Within r2SCAN meta-GGA, neutral Ni on the Pt site in FeCo₂PtNi₄ (space group P4mm) (supercell size: 32 atoms, reference: pure elements) is found to have a ΔEf of 0.44 eV.